Simulation summary

1. cadmium-doped tetragonal Hf0.5Zr0.5O2 (space group P42/nmc) with Cd on 3.12% of its cation sites and compensating vacancies on 1.56% of its O sites, stress-free, one quasi-random Zr16Hf15CdO63 cell: r2SCAN+rVV10 (remark: not checked against measurements) smallest of the three pseudocubic lattice parameters 5.073 angstrom, second-longest pseudocubic lattice parameter 5.073 angstrom, pseudocubic long-axis length 5.181 angstrom
2. reduced-density amorphous InGaZnO4 (ρ = 5.24 g cm⁻³), O atom (bonded to 1 In, 1 Ga and 1 Zn; 3.16 Å from the defect) at interstitial H (charge -1; as H on metal; nearest metals Zn at 1.6 Å, Zn at 1.7 Å, Ga at 2.7 Å, Zn at 3.1 Å and In at 3.1 Å): r²SCAN (remark: not checked against measurements; a learned potential made the glass; usually not the lowest form at this charge; without the cell's charged background, about 0.2 eV higher per unit of positive charge; with the core hole its sign may differ) initial-state oxygen 1s core-electron binding energy minus its mean value in the film without defects -0.62 eV, change in the atom's initial-state O 1s binding energy on introducing the defect 0.05 eV
3. solid Ga(C11H24N3)3 (C11H24N3 has SMILES CCN(CC)C(=NC(C)C)[N-]C(C)C), molecular crystal, space group C2/c, 2 formula units per primitive cell, hypothetical packing copied from the In analogue: rev-vdW-DF2 (remark: this method missed its lab check on differences between like compounds; this functional's sublimation energies depend on the pseudopotentials) E_sub (no ZPE or thermal corrections) 160.1 kJ/mol, sublimation enthalpy at 298 K from the static energy with a −2RT correction 155.1 kJ/mol, intermolecular cohesive energy (molecules fixed in their crystal conformation) 173.2 kJ/mol, ΔE_relax (isolated molecule, crystal geometry → optimized geometry) -13.1 kJ/mol
4. amorphous SiO2 with a surface OH density of 4.1 nm⁻², band of the antisymmetric N-C stretch of CH3 bonded to N (mixed with the rock of CH3 bonded to N; one mode per cell) at the reacting site after the step O-H* + SiMe3(NMe2) → O-SiMe2(NMe2)* + CH4, 1.5 nm² cell: r2SCAN+rVV10 (remark: one small patch, and a learned potential made the glass; noisy force constants; the product may have lower forms) longitudinal interatomic force constant (Cartesian IFC) of the bond 18.3 eV/Å², portion of the band attributable to the stated motion 33 %
5. substrate-free Hf0.5Zr0.5O2 film with a thickness of 6 cation layers, cut parallel to the (100) plane of the polar Pca21 crystal, polar axis c, Hf and Zr in alternate planes, at +1.5% biaxial strain, bare: r2SCAN+rVV10 (remark: not checked against measurements; it may have no barrier to the lower form; only metastable) polar displacement at the film centre normalised to bulk, projected on the bulk polarisation direction 81 %, in-plane cation–anion polar displacement magnitude δ_∥ at the film center 0.225 angstrom, u_cation − u_anion at the slab center, projected on the normal pointing to the positive face 0.006 angstrom
6. single Mo adatom on C-covered Rh(111) (θ_C = 0.25 ML): transition-state theory on r2SCAN+rVV10 (remark: not checked against measurements; the slab's magnetism may be an artefact; the added element's arrangement is assumed; the prefactor is assumed, and may be tenfold off) single-path hopping rate in the most favorable direction at 25 °C 1.5e-12 s⁻¹, single-path hopping rate in the most favorable direction at 100 °C 1.7e-07 s⁻¹, single-path hopping rate in the most favorable direction at 250 °C 0.10 s⁻¹, single-path hopping rate in the most favorable direction at 400 °C 180 s⁻¹
7. substitutional Pt at a site 2.1 Å below the Ru(0001) surface: BEEF-vdW on rescaled rev-vdW-DF2 geometries (remark: the same calculation in rev-vdW-DF2 missed its lab check on pure metals) E_sub (Pt replacing Ru, solid Pt and Ru as references) 0.30 eV, ΔE_seg (this site minus the equivalent site at 4.2 Å depth) 0.32 eV
8. a-InGaZnO (In:Ga:Zn = 2:1:1), In atom (bonded to 6 O; 2.46 Å from the defect) at an O vacancy (charge +2; the missing O was bonded to 3 In; nearest metals In at 2.2 Å, In at 2.5 Å, Ga at 2.7 Å, Zn at 2.7 Å and Zn at 2.8 Å): r²SCAN (remark: such values missed their lab check, which had only other elements; a learned potential made the glass; includes a lasting rearrangement of the glass) QCC C_Q for In-115 213 MHz, electric field gradient asymmetry parameter 0.76